{"formula": "InGaZnO4 (amorphous, quench rate = 3 K/ps)", "case": "Ga atom (neighbours O at 1.85, 1.86, 1.86 and 1.87 Å; nearest metal Zn at 2.99 Å), melt-quench model no. 8, without defects", "xc": "r2SCAN ΔSCF", "remark": "not checked against measurements; a learned potential made the glass", "Ga 2p chemical shift in binding energy, referenced to the average of all Ga sites in the defect-free film [eV]": 0.01}